First-principles data

Within r²SCAN with HSE06 band edges, antisite Se on the Ga sublattice in defect chalcopyrite ZnGa2Se4 (#82) (2b position, fractional coordinates 0, 0, 0.5) (remark: further charges may be stable) is found to have a (0/+) CTL above the VBM of 0.89 eV, a (0/+) CTL below the CBM of 1.62 eV, a (-/0) CTL above the VBM of 1.39 eV, a (-/0) CTL below the CBM of 1.13 eV, a (3-/-) CTL above the VBM of 2.44 eV and a (3-/-) CTL below the CBM of 0.08 eV.

Within r²SCAN+U+rVV10, a (01-13)-oriented beta-Ni(OH)2 surface (outermost layer 0.5 H (out of NiH2), subsurface a half layer of O, Ni0.5H0.5 (out of NiH2), a half layer of O, a half layer of O, Ni0.5H1.5 (out of NiH2), a half layer of O, O, NiH1.5 (out of NiH2) and O) is found to have a magnetic moment within the atomic spheres of the uppermost Ni atoms of 1.68 μB.

Within r2SCAN meta-GGA, a (112)-oriented orthorhombic Pt2HfSi surface (#63) (outermost layer PtSi, subsurface PtHf) is found to have a perpendicular relaxation of the outermost silicon atoms away from the slab's central plane of 0.04 angstrom and a perpendicular relaxation of the outermost platinum atoms away from the slab's central plane of -0.23 angstrom.

a (001)-oriented orthorhombic NbV2S surface (#63) (outermost layer V, subsurface V) was studied in r2SCAN meta-GGA, where its vacuum work function equals 4.03 eV.

A N-for-S substitution in orthorhombic Sc2SeS2 (#71) was studied in r²SCAN with HSE06 band edges, where its no. of unpaired electrons for defect charge +2 equals 1, its no. of unpaired electrons for defect charge +1 equals 0.00, its no. of unpaired electrons for defect charge 0 equals 1 and its no. of unpaired electrons for defect charge -1 equals 0.00.

Within HSE06 hybrid DFT, a (100)-oriented monoclinic C14H14MnN10 surface (#14) (outermost layer N, subsurface N, N (out of HN) and Mn, from the bulk band edges) is found to have an ionization potential (IP) of 6.94 eV.

Within r2SCAN meta-GGA, the (111) surface of C15 HfNi2 (Fd-3m) (ending in Hf over Ni and, on the other side, ending in 3 Ni over Hf) is found to have a surface energy averaged over both terminations of 2.34 J m-2 and a half the trace of the mean surface stress tensor (tensile positive) of 1.6 N/m.

monoclinic Zr5N2 (#15) was studied in r2SCAN meta-GGA, where its shortest Zr–N bond length equals 2.25 angstrom.

The (100) surface of Ag3Sn2Ge3P6 (I-43m) (ending in half a plane of Ge over 2 Sn) was studied in r2SCAN meta-GGA, where its perpendicular relaxation of the outermost germanium atoms away from the slab's central plane equals -0.02 angstrom.

The vacancy–Al complex (V_La–Al_La) in hexagonal La2O3 was studied in r2SCAN meta-GGA (remark: Al_La–v_La can rearrange into a lower defect), where its Eb (> 0 is attractive) for (Al_La-V_La)³⁻ from Al_La⁰ + V_La³⁻ equals 0.41 eV.

Interstitial N in LiBeN (P21/c) was studied in r²SCAN with HSE06 band edges, where its (+/2+) CTL above the VBM equals 0.16 eV, its (+/2+) CTL below the CBM equals 3.74 eV, its (0/+) CTL above the VBM equals 1.09 eV, its (0/+) CTL below the CBM equals 2.81 eV, its (-/0) CTL above the VBM equals 2.00 eV and its (-/0) CTL below the CBM equals 1.90 eV.

A N-for-Se substitution in tetragonal Ga2TeSe4 (#87) (Δμ at the growth limit of lowest defect ΔHf) was studied in r²SCAN+rVV10 with HSE06 band edges (remark: further charges may be stable), where its defect formation energy of the +3 charge state for EF at the valence band edge equals 4.14 eV, its defect formation energy of the +1 charge state for EF at the valence band edge equals 3.23 eV, its defect formation energy of the 0 charge state for EF at the valence band edge equals 3.18 eV and its defect formation energy of the -1 charge state for EF at the valence band edge equals 3.67 eV.